[r2SCAN molecular dynamics] rearranged form of bare β-Si3N4(0001), recoil ejection of N from the surface, kick 25° from the outward normal at a random open azimuth to the N atom, which has 2 N-Si bonds to the surface and is outermost, 1.50 nm² cell at 0 K, one trajectory after a recoil of 9.981 eV: kinetic energy of N along the surface normal at t = 5.5 fs = 6.65 eV, kinetic energy of N along the surface normal at t = 10.93 fs = 3.77 eV, kinetic energy of N along the surface normal at t = 19.22 fs = 1.77 eV, kinetic energy of N along the surface normal at t = 32.82 fs = 0.68 eV, kinetic energy of N along the surface normal at t = 53.47 fs = 0.22 eV